Computed values

Calculations on the gas-phase reaction of Mo(C<sub>6</sub>H<sub>6</sub>)(CO)<sub>2</sub> with HI giving the oxidative-addition product MoH(C<sub>6</sub>H<sub>6</sub>)I(CO)<sub>2</sub> with ωB97X-D3(BJ) yield a Hirshfeld charge on the Mo in the first reactant of 0.32 e, a I-H distance (reacting bond in the second reactant) of 1.61 Å, a I-H Mayer bond order (reacting bond in the second reactant) of 0.99 and a Hirshfeld charge on the I in the second reactant of -0.06 e.
With ωB97X-D3(BJ), we obtain for the gas-phase reaction of Mo(C<sub>6</sub>H<sub>6</sub>)(CO)<sub>2</sub> with CH<sub>3</sub>OH giving the oxidative-addition product MoH(C<sub>6</sub>H<sub>6</sub>)(CH<sub>3</sub>O)(CO)<sub>2</sub> a Hirshfeld charge on the Mo in the first reactant of 0.32 e, a O-H distance (reacting bond in the second reactant) of 0.96 Å, a O-H Mayer bond order (reacting bond in the second reactant) of 0.98 and a Hirshfeld charge on the O in the second reactant of -0.26 e.
Calculations on the gas-phase addition Mo((CH3)3CN)2Cl2 + N2H4 → Mo((CH3)3CNH)((CH3)3CN)(NH2NH)Cl2 with ωB97X-D3(BJ) yield a Hirshfeld charge on the Mo in the first reactant of 0.70 e, a H-N distance (reacting bond in the second reactant) of 1.02 Å and a H-N Mayer bond order (reacting bond in the second reactant) of 0.99.
Calculations on the addition channel of the gas-phase MoO<sub>2</sub>Br<sub>2</sub> + HBr reaction leading to MoO(OH)Br<sub>3</sub> with ωB97X-D3(BJ) yield a Hirshfeld charge on the Mo in the first reactant of 0.83 e, a H-Br distance (reacting bond in the second reactant) of 1.42 Å and a H-Br Mayer bond order (reacting bond in the second reactant) of 0.99.